Crystal; Symmetry; Case; Method; Remark; Specific surface energy [J/m²]
Gd11ScAl20O48(010); F222, #22; -; r²SCAN; may be polar; 2.09
Y3Si5; Fdd2; (001) surface; r²SCAN; -; 1.01